First-principles data

| Crystal | Symmetry | Functional | Remark | Result |
|---|---|---|---|---|
| amorphous Si₀.₆Al₀.₄O₁.₈ deposited on 4H-SiC | - | r2SCAN with hybrid band edges | a learned potential made the glass; this method failed a lab check: barrier for electrons | electron barrier 2.06 eV |
| B2 SmRh(100)/orthorhombic PdS₂(001) interface | - | r2SCAN+rVV10 | - | shortest distance across 2.25 Å; interface dipole -0.722 eV |
| film of W(110) on ZrSiO₄(100) | - | r2SCAN+rVV10 with HSE06 band edges | - | electron barrier 1.92 eV |
| hexagonal MgTe(11-20) on a tetragonal Sr₃Ti₂O₇(001) substrate | - | r2SCAN+rVV10 with HSE06 band edges | - | valence offset (film less substrate) 1.74 eV; conduction offset (film less substrate) 1.41 eV |
| cubic TiN(100)/cubic ZrN(100) interface, coincidence cell 2 | - | r2SCAN+rVV10 | - | work of separation 1.24 J/m²; shortest distance across 2.44 Å; contact potential 0.723 eV |
| hexagonal Si₃N₄(10-10) on a monoclinic Gd₃BiO₃(100) substrate | - | r2SCAN+rVV10 with HSE06 band edges | 4f levels left out | valence offset (film less substrate) -3.26 eV; conduction offset (film less substrate) 1.91 eV |
| cubic LaCd(110)/cubic BaZrO₃(100) interface, coincidence cell 2 | - | r2SCAN+rVV10 | - | shortest distance across 2.58 Å; interface dipole 1.33 eV |
| cubic SrTl(110)/orthorhombic Al₂TiO₅(010) interface | - | r2SCAN+rVV10 | - | shortest distance across 2.52 Å; interface dipole -1.48 eV |
| trigonal Te(10-10) on an orthorhombic GeSe(100) substrate | - | r2SCAN+rVV10 with HSE06 band edges | - | valence offset (film less substrate) 0.337 eV; conduction offset (film less substrate) -0.583 eV |
| 2D heterostructure WTeSe/PtSTe | - | r2SCAN+rVV10 with HSE06 band edges | - | electron barrier from the lower sheet into the upper -0.108 eV |
| Y₄GeN₃ | P6₃/mmc, No. 194 | r²SCAN | - | volume 16.9 Å³/atom |
| film of Cu(001) on WO₃(−101) | - | r2SCAN+rVV10 with HSE06 band edges | - | electron barrier 0.0387 eV |
| bct In(110)/monoclinic ZrTe₃(001) interface, coincidence cell 2 | - | r2SCAN+rVV10 | - | work of separation 0.611 J/m²; shortest distance across 3.14 Å; contact potential -0.863 eV |
| 2D heterostructure ZrS₂/HfS₃ | - | r2SCAN+rVV10 with HSE06 band edges | this method failed a lab check: barrier for holes | hole barrier from the lower sheet into the upper 0.402 eV |
| 3C-Ag(111)/hexagonal perovskite Ba₅Nb₄O₁₅(0001) interface | - | r2SCAN+rVV10 | - | shortest distance across 2.85 Å; interface dipole 2.10 eV |
| tetragonal Ba₂CaWO₆(110)/cubic BaO(100) interface | - | r2SCAN+rVV10 | - | work of separation 1.07 J/m²; shortest distance across 1.99 Å; interface dipole 2.21 eV |
| La2SnSe | R-3m | r2SCAN+rVV10 | - | shear modulus 28 GPa; Young's modulus 71 GPa |
| Im-3m V(111) on P63/mmc Ru(0001) | - | r2SCAN+rVV10 | - | work of separation 5.51 J/m²; shortest distance across 2.38 Å; contact potential -1.45 eV |
| InₓGa₁₋ₓSb (x = 0.5)/In₀.₁₂₅Al₀.₈₇₅As₀.₅Sb₀.₅ heterojunction grown on GaSb(001) | - | HSE06 + spin-orbit coupling | - | electron barrier from the first layer into the second 0.336 eV; hole barrier from the first layer into the second 0.729 eV; calculated first layer's gap 0.328 eV; calculated second layer's gap 1.39 eV |
| rhombohedral RhF₃(01-12)/rhombohedral Ga₂O₃(01-12) interface | - | r2SCAN+rVV10 | - | work of separation 1.64 J/m²; shortest distance across 1.84 Å; interface dipole 2.33 eV |
| P-4m2 HgCdTe2(100) [zincblende (110)] on P-4m2 InGaP2(100) [zincblende (110)], fit 2 | - | r2SCAN+rVV10 with HSE06 band edges | - | valence offset (film less substrate) 0.426 eV; conduction offset (film less substrate) -0.923 eV |
| HfSi/InP(110) Schottky junction | - | r²SCAN | - | interface energy 0.797 J/m² |
| tetragonal CuAl₂(211)/tetragonal Bi₂O₂Se(112) interface | - | r2SCAN+rVV10 with HSE06 band edges | this method failed a lab check: a barrier's change between two metals on one substrate | electron barrier -0.584 eV; hole barrier 1.53 eV |
| tetragonal Ti₅Te₄(110)/stannite-type Cu₂CdGeTe₄(110) interface | - | r2SCAN+rVV10 | - | shortest distance across 2.59 Å; interface dipole -0.816 eV |
| P42/mnm TiO2(101) on P63/mmc WS2(0001) | - | r2SCAN+rVV10 | - | work of separation 0.368 J/m²; shortest distance across 2.91 Å; interface dipole 0.227 eV |
| PtSi/BP(110) Schottky junction | - | r²SCAN | - | interface energy 1.48 J/m² |
| body-centered cubic Mo(110)/rutile-type CoF₂(100) interface | - | r2SCAN+rVV10 with HSE06 band edges | this method failed a lab check: a barrier's change between two metals on one substrate | electron barrier 2.51 eV; hole barrier 2.46 eV |
| Pm-3m TbHg(100) on I-42d MgGeAs2(001) | - | r2SCAN+rVV10 with HSE06 band edges | this method failed a lab check: a barrier's change between two metals on one substrate; 4f levels left out | electron barrier 0.642 eV; hole barrier 0.871 eV |
| P4/nmm LaCuOSe(102) on Pnma Sb2Se3(100) | - | r2SCAN+rVV10 | - | work of separation 0.539 J/m²; shortest distance across 2.69 Å; interface dipole -0.0845 eV |
| orthorhombic Sn₂S₃(001)/orthorhombic GaO₂H(100) interface | - | r2SCAN+rVV10 | - | work of separation 0.235 J/m²; shortest distance across 2.32 Å; interface dipole -0.187 eV |
| Ba₄P₂O | Cmce, No. 64 | HSE06 with spin-orbit coupling where it matters, at 300 K | - | density-of-states mass of the holes in HSE06 1.20 mₑ |
| hexagonal BaAgSb(10-12)/orthorhombic BiVO₄(001) interface | - | r2SCAN+rVV10 | - | work of separation 1.18 J/m²; shortest distance across 2.39 Å; interface dipole -1.33 eV |